Within rSCAN, orthorhombic NbMo2WSe8 (Pmm2, no. 25) (remark: doubtful: it includes the strain energy of another functional's geometry) is found to have an energy relative to the composition-weighted average of NbMo3Se8 and NbW3Se8 in their Pmm2 forms of -0.526 meV atom⁻¹.